At the HSE06+D3(BJ) level, Ga$_2$In$_2$SSe$_5$ (space group P-3m1) (remark: doubtful) shows a calculated minimum vertical band gap of 0.711 eV. According to HSE, Fe13Ge3 (space group Pm-3m) (-1.5% uniaxial strain along [111]) has a density of states within about 0.4 eV of the Fermi energy of 0.339 states/eV per atom, a spin polarisation of the electronic states near the Fermi level of -31.31 % and a maximum atom-resolved spin moment of 3.121 μ_B.